Simulation summary

formula, space group, system, functional, remark, result, measured
orthorhombic Ba4PdTaO8, Cmmm, -, r²SCAN, -, density 7.10 g/cm³; cohesive energy 5.77 eV/atom, -
monoclinic Sc2GeO5, C2/c, Ga(Ge) defect, the study of a defect in HSE06 (with r²SCAN's lattice and size correction), -, "defect's donor level by HSE06, below the conduction-band bottom 5.36 eV; defect's acceptor level by HSE06, above the valence-band top 1.01 eV; defect's deepest level by HSE06, from the nearer band edge 1.01 eV", -
rhombohedral HgGaSbTe, R3m, -, r²SCAN+rVV10, -, "mean linear thermal expansion at 300 K in the full quasi-harmonic approximation by r2SCAN 6.1 10⁻⁶/K; share of the positive part of the expansion at 300 K that modes with a negative Grüneisen parameter cancel, by r2SCAN 35 %", -
L12 MnPt3, Pm-3m, -, r²SCAN, -, density 17.80 g/cm³; energy above competing phases -37 meV/atom; cohesive energy 5.58 eV/atom; states at Fermi level 0.72 per eV per atom, -
CuZnZrTe3, C2/m, (100) surface, r²SCAN, -, work function 4.3 eV, -
cubic Mg27Se26S, Fm-3m, -, r²SCANh, -, calculated band gap with spin-orbit coupling 2.89 eV; density 4.15 g/cm³; energy above competing phases 12 meV/atom, -
tetragonal Ra4OF6, P42/nmc, -, TASK, -, calculated excess of the least direct gap over the band gap in TASK 0.00 eV, -
Tl2MgSiSe4, I-42m, -, r²SCAN+rVV10, -, magnetic moment 0.0 μB/atom, -
(10-10)-oriented V2GaC MAX phase surface, -, -, RPBE, "on (10−10), nearest to V", barrier to splitting gaseous N2 in RPBE 1.25 eV; barrier to splitting adsorbed N2 in RPBE 1.63 eV; transition-state energy for splitting N2 in RPBE 1.25 eV; energy of N2's fragments side by side in RPBE -0.78 eV, -
rhombohedral Ca3SiO5, R3m, -, r²SCAN+rVV10, -, shear modulus 55 GPa; Young's modulus 142 GPa, Ca3SiO5 (phase not stated): Young's modulus = 135 GPa
SrCa3Ni, P-1, -, r²SCAN+rVV10, -, mean energy of a set of vacancies 1.04 eV, -
tetragonal Sr2Zn3As2O2, I4/mmm, -, r²SCAN, -, volume 18 Å³/atom, -
tetragonal ThFe2Ge2, I4/mmm, -, r²SCAN, -, largest atomic moment 2.62 μB; magnetisation 0.00 T; size of the spin polarisation at Fermi level 0.00 %; lead of parallel spins over the best other order -11 meV per magnetic atom, -
orthorhombic VAl, Cmmm, -, r²SCAN, -, calculated band gap 0.0 eV, -
tetragonal CaMo2O4, I-4m2, -, r²SCAN, -, largest atomic moment 1.04 μB; magnetisation 0.00 T, -
rhombohedral Sc2AsS, R-3m, -, r²SCAN, -, shear modulus 66 GPa; Young's modulus 160 GPa, -
orthorhombic HfZr2N4, Pnma, neutral Va(N) defect, r²SCAN, -, change of the net moment by a vacancy 0.00 μB, -
tetragonal PrTiGe, P4/nmm, -, r²SCAN, -, shear modulus 46 GPa; Young's modulus 113 GPa, -
tetragonal spinel CoMn2O4, -, -, r²SCAN+U, -, formation energy -1.8 eV/atom, -
Ba3Bi5, Cmcm, -, r²SCAN+rVV10, -, formation energy -0.8 eV/atom, -
(010)-oriented monoclinic ScHf5N5 surface, C2/m, -, r²SCAN, -, work function 2.7 eV, -
cubic ordered Ga0.75Al0.25P, P-43m, -, HSE06, -, calculated least direct gap 2.31 eV; calculated band gap with spin-orbit coupling 2.26 eV, -
monoclinic HfO2, P21/c, interstitial Ag, "r²SCAN, against HSE06's band edges", -, "defect's donor level, below the conduction-band bottom 1.06 eV; defect's acceptor level, above the valence-band top 4.63 eV; defect's deepest level, from the nearer band edge 1.59 eV", -
orthorhombic BaGeO3, P212121, -, r²SCAN, -, density 5.00 g/cm³; energy above competing phases 14 meV/atom; cohesive energy 5.34 eV/atom, BaGeO3 (hexagonal): density = 4.73 g/cm³
hexagonal MoS2, P63/mmc, I(S) defect, the study of a defect in HSE06 (with r²SCAN+rVV10's lattice and size correction), -, "defect's donor level by HSE06, below the conduction-band bottom 0.46 eV; defect's acceptor level by HSE06, above the valence-band top 1.44 eV; defect's deepest level by HSE06, from the nearer band edge 0.46 eV", -
orthorhombic La3BiO7, Cmcm, -, r²SCAN, -, density 6.96 g/cm³; energy above competing phases -62 meV/atom; cohesive energy 6.02 eV/atom, -
orthorhombic ErMnSi, Pnma, -, r²SCAN, 4f moments left out, magnetic moment 0.0 μB/atom, -
tetragonal RbDySe4, P4/nbm, -, r²SCAN+rVV10, -, density 5.66 g/cm³; energy above competing phases -12 meV/atom, -
rhombohedral Mg15TiSi8O32, R-3m, -, r²SCAN0, -, formation energy -3.1 eV/atom, -
monoclinic Ti5Sn2, C2/m, -, r²SCAN, -, shear modulus 59 GPa; Young's modulus 151 GPa, -
orthorhombic Sc2CoAgSn2, Pmc21, -, r²SCAN+rVV10, -, density 6.92 g/cm³; energy above competing phases 61 meV/atom; cohesive energy 4.37 eV/atom; states at Fermi level 0.45 per eV per atom, -
Co3Pd, P63/mmc, dilute Nb solute, r²SCAN, -, heat of solution of Nb 0.02 eV; heat of solution of Nb at saturation 2.41 eV; change of volume by one atom of Nb 7.2 Å³, -